Computed values

At the r2SCAN+SOC level, AlCuRh (P-3m1) shows a ΔHf of -0.60 eV/atom.